First-principles data

When interstitial Sc in diamond cubic Si (space group Fd-3m) (charge +1, spin 1, about C3v symmetry, nucleus: Si with 4 Si at 2.35 to 2.48 Å and 1 Sc at 2.77 Å, 2.77 Å from the atom with the most spin, mean of 3 alike) is calculated with PBEsol on HSE06 geometries (remark: the ground state is unsure; the isotropic part lacks core polarization), the isotropic part of the ²⁹Si hyperfine tensor is 2.26 MHz and the anisotropic HF interaction constant b for ²⁹Si (defined by A∥ = a + 2b) is -1.24 MHz.

We ran DD-PBE0 on HSE06 geometries on a vacancy of C next to a vacancy of C in 4H-SiC (space group P63mc) (4H polytype, charge +1, spin 1/2, on the hexagonal site of C and the quasi-cubic site of C, about Cs symmetry, nucleus: Si with 4 C at 1.88 to 1.90 Å, 3.05 Å from the atom with the most spin, mean of 2 alike) (remark: the isotropic part lacks core polarization) and found that its isotropic part of the ²⁹Si hyperfine tensor is -19.7 MHz and its anisotropic HF interaction constant b for ²⁹Si (defined by A∥ = a + 2b) is -2.43 MHz.